When Cu₂Te₂I (space group Immm) (wavelength: 1500, thickness: 10) is calculated with r2SCAN+rVV10, from the optical spectrum, the Drude plasma frequency is 5.54 eV. We ran r2SCAN+D4 on ScOBr (space group Pmmn) and found that its magnetization M is 0.00 μB/atom. We ran r2SCAN+rVV10 on AlGaK₂Te₄ (space group C2) and found that its calculated band-gap energy is 1.87 eV. When Pr4Pt16B3 (space group Pmm2) is calculated with r2SCAN+rVV10, the maximum plasma frequency over all directions is 3.43 eV and the plasma frequency anisotropy (ωp,max − ωp,min) is 0.49 eV. We ran r²SCAN on InLu₂C (space group P6₃/mmc) and found that its formation energy is -0.59 eV atom⁻¹. We ran r²SCAN on Tc₂ThGe₂ (space group I4/mmm) and found that its mean atomic volume is 18.7 A^3/atom. We ran r2SCAN+rVV10 on VRhO₄ (space group I4₁md) and found that its wavenumber of the softest optical phonon is -131 cm^-1 and its max. Gamma-point phonon frequency (incl. LO/TO splitting) is 822 cm^-1. When FeHf₆Sb₂ (space group P-62m) is calculated with r²SCAN, the magnetization M is 0.16 μB/atom. When NaInC₂O₆ (space group C2/c) is calculated with HSE06, of the electrons alone, at long wavelengths, the birefringence magnitude is 0.184 and the real part of the refractive index is 1.617. We ran HSE06 on YNaF₄ (space group P4/mmm) and found that its calculated band-gap energy is 9.21 eV. We ran PBEsol with the coupling to phonons on Pb₃AgRb (space group I4mm) and found that its Sommerfeld coefficient is 8.44 mJ/(mol K²). When ErOAt (space group P4/nmm) is calculated with r2SCAN+rVV10, the mean atomic volume is 24.1 A^3/atom. When Ga₃InSe₃S (space group P3m1) is calculated with r2SCAN with independent particles and vdW-DF-cx's gap, the independent-particle electronic dielectric constant is 8.47 and the variation of the optical absorption onset with polarisation is 1.09 eV. We ran r2SCAN+rVV10 on SnAgThH (space group P3m1) and found that its formation energy is -0.44 eV atom⁻¹. We ran r²SCAN on TaThLaO₆ (space group P321) and found that its formation energy is -3.70 eV atom⁻¹. When pyrite-type RhTe₂ is calculated with r²SCAN, the solar absorptance of a flat surface is 51 %, the LSPR quality factor −ε′/ε″ (λ = 250 nm) is 1.00, the reflectance R at λ = 250 nm is 60 %, the light transmittance τv of a layer of thickness 10 nm under daylight illumination is 22 % and the reflectance contrast between polarisations at 250 nm is 0 points.